Computed values

bare (001)-oriented C54 TiSi$_2$ compared to amorphous HfO$_2$ having 6.7 OH sites per square nanometer, initial uptake of tetrakis(dimethylamido)hafnium after the inhibitor (dimethylamino)trimethylsilane (100 Pa; a full layer wherever it stays), precursor partial pressure 10 Pa
functional: transition-state theory on rev-vdW-DF2//r2SCAN+rVV10 (no better than guessing on published processes)
remark: this method missed its lab check on sticking probabilities; first steps on ideal surfaces, not a film's selectivity; one patch of a glass that a learned potential made; the limits are for a further step that takes 1 s or no time; the slab has a lower form; this approach missed its lab check on selectivity; uptake on HfO2 is rough; uptake on TiSi2(001) is rough
lower limit of log10(uptake rate on TiSi$_2$(001) / uptake rate on HfO$_2$) at 150 °C: -9.0
lower limit of log10(uptake rate on TiSi$_2$(001) / uptake rate on HfO$_2$) at 250 °C: 8.0
upper bound on log10(r_TiSi$_2$(001)/r_HfO$_2$) at 150 °C: 4.0
upper bound on log10(r_TiSi$_2$(001)/r_HfO$_2$) at 250 °C: 18.4